With harmonic transition-state theory on r2SCAN+rVV10//rev-vdW-DF2, we obtain for the reaction SiHCl3* → SiHCl2* + Cl* on Si-terminated TaSi2(10-12) precovered with 6.5 I per nm² (1.53 nm² cell) (remark: the same calculation in rev-vdW-DF2 missed its lab check on clean surfaces' barriers; the surface itself rearranges; the layer rearranges into a higher form than its reference, and a lower one may exist; the search may have missed a lower arrangement of the layer) a log10 of the reactive uptake coefficient at 300 °C, excluding site blocking by the layer of -28.9. Calculations on interstitial Si (Si_i) in triclinic Ge4Se3S [#2] (an ordered alloy) with r2SCAN+rVV10 with HSE06 band edges (remark: a lower state may be missing) yield a (2+/0) charge transition level above the VBM of 0.62 eV, a (2+/0) charge transition level below the CBM of 0.84 eV, a (0/2-) charge transition level above the VBM of 0.68 eV and a (0/2-) charge transition level below the CBM of 0.78 eV. Calculations on a pair of substitutional Al and W atoms on the Cu sublattice of cubic copper [#225] (108-site supercell) with PBEsol on rescaled r2SCAN geometries (remark: not checked against measurements; may not be converged with the k-mesh; only an order of magnitude, with no vibrational entropy) yield a log₁₀ Keq for the pairing reaction X + Y ⇌ XY at 100 °C (dilute limit, concentrations normalized per host atom) of 2.1 and a log₁₀ Keq for the pairing reaction X + Y ⇌ XY at 400 °C (dilute limit, concentrations normalized per host atom) of 1.9. Calculations on a substitutional Cd impurity at the Si site (CdSi) in low quartz (silicon dioxide) (charge -1, spin 1/2, about C1 symmetry, nucleus: O with 2 Si at 1.60 to 1.62 Å, 2.55 Å from the atom with the most spin) with HSE06 hybrid DFT yield a p-projected spin magnetization within the atom's PAW sphere of 0.049 electrons. Calculations on the removal of one surface atom as CS2(g) on initially clean, unterminated 4H-SiC(11-20) after adsorbing 7.5 nm⁻² of S (1.07 nm² cell) with r2SCAN+rVV10 (remark: not checked against measurements; an upper bound) yield a removal energy at the easiest site found, with any ligands taken from the surface of 4.47 eV. With TASK, we obtain for V_O + N near the interface of a-HfO2 on a-In2O3 (1.0 Å into the amorphous HfO2 from interface 1) (remark: one site in one model; shallow levels aren't counted; the defect moves or rebonds away from this site; includes a wider rearrangement of the stack; a more oxidized form may be more stable) a stable charge state at the a-In2O3 VBM of 5 e. With r2SCAN+rVV10 with HSE06 band edges, we obtain for interstitial O (O_i) in orthorhombic antimony(III) selenide [#62] (remark: a lower state may be missing) a highest stable charge state of 2 e and a lowest stable charge state q of -2 e. Calculations on the reaction of adsorbed Al(CH3) with adsorbed H to form adsorbed Al and adsorbed CH4 on Al-terminated NiAl(100) with harmonic transition-state theory on optB88-vdW//rev-vdW-DF2 (remark: the same calculation in rev-vdW-DF2 missed its lab check on barriers) yield a log10 of the forward rate coefficient in s⁻¹ per surface site at 200 °C, for unit coverages of the reactants of -8.6, a log10 of the forward rate coefficient in s⁻¹ per surface site at 300 °C, for unit coverages of the reactants of -4.9, a log10 of the forward rate coefficient in s⁻¹ per surface site at 400 °C, for unit coverages of the reactants of -2.3 and a log10 of the reverse rate constant in s⁻¹ at 300 °C, per site at unit coverages of -1.2. With PBE0-D3(BJ) on r2SCAN+rVV10 geometries, we obtain for the reaction Y-O + HCl → Y-Cl + H-O of one molecule with one Y-O bond in amorphous Y2O3 (at one 2.32 Å bond picked for a low transition state, with the attacked Y bonded to 6 O, and the leaving O to 3 Y at angles of 96° and 131° to the bond) (remark: the same calculation in r2SCAN+rVV10 missed its lab check on reaction energies; a learned potential made the glass; other bonds change too; the search is unsure in glasses with a metal; the molecule falls apart with no barrier) a ΔEr with respect to the isolated gas molecule and the empty glass host (exothermic if < 0) of -1.62 eV. Calculations on CH3CH2OH(ads) → CH3CH2O(ads) + H(ads) on Ru(0001) at an O precoverage of 9.8 nm⁻² (1.02 nm² cell) with harmonic transition-state theory on r2SCAN+rVV10//rev-vdW-DF2 (remark: the same calculation in rev-vdW-DF2 missed its lab check on clean surfaces' barriers) yield a log₁₀ of the forward rate constant kf (s⁻¹) at 200 °C of 1.1, a log₁₀ of the forward rate constant kf (s⁻¹) at 300 °C of 3.2, a log₁₀ of the forward rate constant kf (s⁻¹) at 400 °C of 4.7 and a log10 of the reverse rate constant in s⁻¹ at 300 °C, per site at unit coverages of 5.6. With ωB97M-V/SMD//B3LYP-D4, we obtain for the aqueous cleavage of the Si-H bond of Si(OH)3-H by F⁻ with NH4⁺ (3 further explicit waters, etchant at 1 mol/L, its parts already together, associative path) (remark: this method missed its lab check) a gas-phase electronic contribution to the activation free energy at 25 °C of -11.7 kJ mol⁻¹, an implicit solvation term in ΔG‡ (25 °C) of 37.5 kJ mol⁻¹, a ZPE part of the Gibbs barrier (25 °C) of -0.7 kJ mol⁻¹, a thermal enthalpy component of the free energy barrier at 25 °C of -0.7 kJ mol⁻¹ and a -TΔS term in the Gibbs free energy barrier at 25 °C of 51.8 kJ mol⁻¹. Calculations on randomly placed F atoms on W sites in W [Im-3m] (3.0 per 100 lattice sites) with LDA on PBEsol geometries (remark: many defects may have changed form on relaxing) yield a Fermi-level DOS per atom of 0.47 states/(eV atom). With HSE06-D3(BJ)//r2SCAN+rVV10 with a CCSD(T) cluster correction, we obtain for the etch step (*Si)GeCl3 + HF(g) + H2O(g) → *SiH + GeCl3F(g) + H2O(g) (HF breaking the last Ge-Si back bond, with H2O as the proton's relay) on Si(111), with one H on each top Si atom (1.15 nm² cell) (remark: not checked against measurements) a pre-reaction coadsorption energy of the two molecules (negative values indicate binding) of -0.69 eV, a ΣE(isolated products) − ΣE(isolated reactants) of 0.43 eV, an E(adsorbed products) − E(separated reactants) of -0.09 eV and a combined desorption energy of the two volatile products of 0.52 eV. With r2SCAN on HSE06 geometries, we obtain for the Al-Zr pair (AlHf–ZrHf) in m-hafnium dioxide (charge 0, spin 1/2, about C1 symmetry, nucleus: Al with 6 O at 1.85 to 2.12 Å, part of the defect, 2.12 Å from the atom with the most spin) (remark: a lower, rearranged state exists) an aluminum-27 nuclear quadrupole coupling eQV_zz/h of 5.88 MHz and an atomic spin population (Voronoi partitioning) of -0.008 electrons. With LDA on PBEsol geometries, we obtain for random substitution of aluminum by magnesium in cubic rhodium aluminide [#221] (11.8 per 100 lattice sites, or 24% of the Al sites) a Fermi-level DOS per atom of 0.20 states/(eV atom). With LC-ωPBE-D3(BJ)/SMD//B3LYP-D4, we obtain for the aqueous reaction of the HF2⁻ ion with WO2(OH)-NHWO2OH (a model cluster for the oxidised surface of tungsten nitride) that breaks the W–N bond (3 further explicit waters, etchant at 1 mol/L, a path on which the metal first binds the new group) (remark: this method missed its lab check; the change with temperature is unreliable; the metal has fewer neighbors than in many solids, so may react far more easily than its film; the metal may hold too few waters; ωB97M-V's barriers on metals are below measured ones; forms with a further bridge, which can be much lower, were left out) a log10 of the pseudo-first-order Eyring rate constant per bond in s⁻¹ at 80 °C and 1 mol/L etchant of 7.8. Calculations on layered hexagonal (held flat) AlN with Mg on 12.5% of the cation sites and compensating vacancies on 4.17% of the N sites (stress-free, one quasi-random Al42Mg6N46 cell) with HSE06 on r2SCAN+rVV10 geometries (remark: not checked against measurements) yield a highest occupied level relative to that of the wurtzite phase, aligned at the anions of 0.92 eV and a conduction-band offset relative to the wurtzite phase, aligned at the anions of 0.16 eV. With DD-r2SCAN, we obtain for a substitutional N impurity at the O site (NO) in HZO [#7] (on the O site with 2 Hf + 2 Zr neighbours at a mean 2.19 Å, net spin 1 μB at charge 0 and 0 μB at charge -1, in a metastable form at charge 0) (remark: one charge is never the lowest (negative U)) a configuration coordinate displacement ΔQ for the 0/-1 transition of 2.99 amu^½ Å and a maximum atomic displacement between charge states 0 and -1 of 0.12 Å. With HSE06 ΔSCF on r2SCAN geometries, we obtain for a Zn atom (neighbours O at 1.94, 1.99, 2.01 and 2.05 Å; nearest metal Zn at 2.72 Å) in amorphous multicomponent oxide with In, Ga and Zn cations in a mole ratio of 5:1:6 (defect-free, quenched sample 6) (remark: not checked against measurements; a learned potential made the glass) a Zn 2p core-level binding energy shift relative to the Zn average in the defect-free film of 0.10 eV. With r2SCAN meta-GGA, we obtain for a substitutional Pd impurity at the Al site (PdAl) in luzonite Ga3AlAs4 [#215] (an ordered alloy) (remark: this charge state isn't settled) a shortest Pd–As bond length, q = +1 of 2.41 Å, a palladium displacement from the lattice site in the +1 charge state of 0.23 Å, a shortest Pd–As bond length, q = 0 of 2.41 Å, a palladium displacement from the lattice site in the 0 charge state of 0.24 Å, a shortest Pd–As bond length, q = -1 of 2.43 Å and a palladium displacement from the lattice site in the -1 charge state of 0.15 Å. With LAK ΔSCF on r2SCAN geometries, we obtain for an O atom (neighbours Ga at 1.82 Å (which has 5 O), Ga at 1.89 Å (5 O), Ga at 1.92 Å (5 O)) in amorphous In-Ga oxide (In:Ga = 1:5) (defect-free, quenched sample 7) (remark: not checked against measurements; a learned potential made the glass) an O 1s core-level binding energy shift relative to the O average in the defect-free film of -0.42 eV. Calculations on Si on La's site next to Zr on La's site in hexagonal La2O3 [P-3m1] (charge +1, spin 1/2, about Cs symmetry, nucleus: O with 1 Zr at 2.04 Å and 3 La at 2.42 to 2.47 Å, 2.04 Å from the atom with the most spin, mean of 2 alike) with DD-PBE0 on HSE06 geometries (remark: this charge is never the stable one) yield a ¹⁷O Fermi contact term of -2.98 MHz, an A_dip(¹⁷O) (A∥ = A_iso + 2A_dip) of -4.57 MHz, a ¹⁷O CQ of -0.56 MHz and an atomic spin population (Voronoi partitioning) of 0.061 electrons. With r2SCAN meta-GGA, we obtain for S on As's site next to Zn on Ga's site in CuAu-I ordered InGaAs2 [P-4m2] (In and Ga in alternate (001) planes (the real alloy is mostly random), charge 0, atom: Zn with 3 As at 2.45 to 2.46 Å and 1 S at 2.58 Å, part of the defect) a Zn Bader charge q (ground state) of 0.65 e. Calculations on the aqueous cleavage of the Si-O bond of Si(OSiH3)2(CH3)-OSiH3 (a cluster model of a low-k organosilicate) by water (helped by F⁻) (3 further explicit waters, etchant at 1 mol/L, associative path) with LC-ωPBE-D3(BJ)/SMD//B3LYP-D4 (remark: this method missed its lab check; the change with temperature is unreliable) yield a log10 of the pseudo-first-order Eyring rate constant per bond in s⁻¹ at 80 °C and 1 mol/L etchant of -3.0.